First-principles data

orthorhombic Ca4Ag3Sn (Pmm2)
functional: r2SCAN
shortest Ag–Ag bond length: 2.88 Å
shortest Ag–Sn distance: 2.96 Å
shortest Ca–Ag distance: 3.14 Å
shortest Ca–Sn distance: 3.21 Å

tetragonal MgHf4N5 (I4/m)
functional: r2SCAN
shortest Hf–N distance: 2.23 Å
shortest Mg–N distance: 2.23 Å

Mg2TiIr2 (Cmmm)
functional: r2SCAN
shortest Ti–Ir distance: 2.63 Å
shortest Mg–Ir distance: 2.73 Å

monoclinic Tc2P3 (C2/m)
functional: r2SCAN
shortest P–P bond length: 2.23 Å
shortest Tc–P distance: 2.29 Å

monoclinic Ba8AsN4 (C2/m)
functional: r²SCAN+rVV10
shortest Ba–N distance: 2.64 Å
shortest Ba–As distance: 3.23 Å

orthorhombic BaLaCuSeS2 (Cmcm)
functional: r²SCAN+rVV10
shortest Cu–S distance: 2.33 Å
shortest Cu–Se distance: 2.55 Å
shortest La–S distance: 2.89 Å
shortest Ba–S distance: 3.21 Å

NbFe2Pt (P4/mmm)
functional: r2SCAN
shortest Fe–Pt distance: 2.68 Å
shortest Nb–Fe distance: 2.68 Å

trigonal Ag2Sc2HfS6 (P-31m)
functional: r2SCAN
shortest Hf–S distance: 2.55 Å
shortest Sc–S distance: 2.59 Å
shortest Ag–S distance: 2.77 Å

Cs3Np2OCl10 (C2/m)
functional: r²SCAN+U
shortest Np–O distance: 1.90 Å
shortest Np–Cl distance: 2.53 Å
shortest Cs–Cl distance: 3.55 Å

BiCuIO6 (C2/c)
functional: r2SCAN
shortest I–O distance: 1.86 Å
shortest Cu–O distance: 1.98 Å
shortest Bi–O distance: 2.34 Å

orthorhombic La5RuBi2 (Pnma)
functional: r²SCAN+rVV10
shortest La–Ru distance: 2.79 Å
shortest La–Bi distance: 3.32 Å

orthorhombic BaCeAuTeSe2 (Cmcm)
functional: r²SCAN+rVV10
shortest Au–Se distance: 2.63 Å
shortest Au–Te distance: 2.79 Å
shortest Ce–Se distance: 3.02 Å
shortest Ba–Se distance: 3.34 Å

Ba2FePtO6 (R-3m)
functional: r²SCAN+U
shortest Fe–O distance: 1.93 Å
shortest Pt–O distance: 1.97 Å
shortest Ba–O distance: 2.81 Å

orthorhombic Ti6Mn5Ga (Immm)
functional: r2SCAN
shortest Ti–Mn distance: 2.59 Å
shortest Ti–Ga distance: 2.71 Å

monoclinic MgSbSe2Br (C2/m)
functional: r²SCAN+rVV10
shortest Sb–Se distance: 2.61 Å
shortest Mg–Se distance: 2.65 Å
shortest Mg–Br distance: 2.68 Å

Mg30ZnMnO32 (P4/mmm)
functional: r²SCAN+U
shortest Mg–O distance: 2.05 Å
shortest Zn–O distance: 2.12 Å
shortest Mn–O distance: 2.16 Å

monoclinic Ag3F (P2_1/m)
functional: r2SCAN
shortest Ag–F distance: 2.42 Å

orthorhombic La2Ag3Ga (Pmm2)
functional: r2SCAN
shortest Ag–Ga distance: 2.68 Å
shortest Ag–Ag bond length: 2.79 Å
shortest La–Ag distance: 3.27 Å

orthorhombic LaIrCuIn5 (Imm2)
functional: r2SCAN
shortest Cu–In distance: 2.61 Å
shortest Ir–In distance: 2.67 Å
shortest La–Ir distance: 3.23 Å

tetragonal K4HfSe4 (P4_2/nmc)
functional: r²SCAN+rVV10
shortest Hf–Se distance: 2.50 Å
shortest K–Se distance: 3.29 Å

orthorhombic Y4ZnTe3 (Cmmm)
functional: r²SCAN+rVV10
shortest Y–Zn distance: 2.87 Å
shortest Y–Te distance: 3.05 Å

triclinic chromous hydrazine sulfate (P-1)
functional: r²SCAN+rVV10
shortest N–H distance: 1.02 Å
shortest S–O distance: 1.47 Å
shortest Cr–O distance: 2.03 Å

tetragonal WCo3 (I4/mmm)
functional: r2SCAN
shortest Co–Co bond length: 2.50 Å
shortest W–Co distance: 2.51 Å

monoclinic Hf4Ta2Ga3C3 (C2/c)
functional: r2SCAN
shortest Ta–C distance: 2.16 Å
shortest Hf–C distance: 2.26 Å
shortest Ta–Ga distance: 2.82 Å